Benchmark for PuOF (P4/nmm)

Lattice constant a
- calculated, PBEsol: 3.911 Å
- lab: 4.05 Å (PbFCl type)

Lattice constant c
- calculated, PBEsol: 5.638 Å
- lab: 5.72 Å (PbFCl type)